Calculated properties

compound & space group & case & method & remark & result \\
\hline
Ir & Fm-3m & freestanding (111) thin film (t = 1.78 nm), 8-atomic-layer slab, ordered O adsorption on the top side at a coverage of 7.8 × 10¹⁴ atoms/cm², conduction along [1-21] at 300 K & RPBE on rescaled r²SCAN geometries & not checked against measurements & ballistic conductance per width 32.6 G₀/nm; ballistic conductance per cross-sectional area 1.41 ×10¹⁵ S/m²; ratio to the bulk's ballistic conductance per area 0.712; ratio to the bulk's conductivity (at the same constant relaxation time) 0.525; ratio to the clean film's ballistic conductance (along the same crystal direction) 0.858 \\
gas-phase dissociation RhCp(CO)(NMe3)⁻ → RhCp(CO)⁻ + NMe3 & - & - & ωB97M-V//ωB97X-D3(BJ) & not checked against measurements & dissociation energy at 0 K 0.11 eV \\